{"formula": "rhombohedral KNaTaNbO6", "sg": "R3", "case": "1/1 SL", "xc": "BLYP", "mean electron mass [electron masses]": 0.63}
{"formula": "SnS2", "case": "two-dimensional structure, untwisted bilayer, S over a subsurface S site of the other layer", "xc": "HSE06", "electron affinity [eV]": 4.97}
{"formula": "rhombohedral MgSnO3", "sg": "R3m", "xc": "PBEsol", "volume [Å³ per atom]": 11.8}
{"formula": "orthorhombic ZrSnSe2S2", "sg": "Cmm2", "case": "2/2 SL", "xc": "PBE", "theoretical band gap [eV]": 0.00}
{"formula": "orthorhombic NbWMo", "sg": "Fmm2", "xc": "LDA", "density of states within about 0.4 eV of the Fermi level [states/eV per atom]": 0.512}
{"formula": "ZrTiSiGe", "sg": "Pm", "xc": "PBE", "density of states within about 0.4 eV of the Fermi level [states/eV per atom]": 0.398}
{"formula": "trigonal GdLaO3", "sg": "P3m1", "xc": "RPBE", "largest spin moment on one atom [μB]": 6.947}
{"formula": "Ti2Te2P", "case": "two-dimensional structure, parallel-stacked bilayer, Te on top of Te", "xc": "LDA", "density of states within about 0.2 eV of the Fermi level [states/eV per atom]": 0.476}